Calculated properties

Task: estimate the r2SCAN result for amorphous Mo2C with one added B atom (relaxed from the largest voids, mean over sites) (remark: a learned potential made the glass).
Answer: net Bader charge on B at the saddle point of the lowest-barrier jump -0.16 e, Bader volume of B at the saddle point of the lowest-barrier hop 8.1 Å3, magnetic moment of B at the saddle point of the jump with the lowest migration barrier 0 μB and nearest-neighbor distance of B at the saddle point of the lowest-barrier hop 1.70 Å